The (001) surface of Ta2Nb2Mn in I4/mmm, tetragonal (8.1 Å slab) was studied in TM, where its electronic DOS in a window of about ±0.2 eV centered on the Fermi energy equals 1.358 states/eV per atom.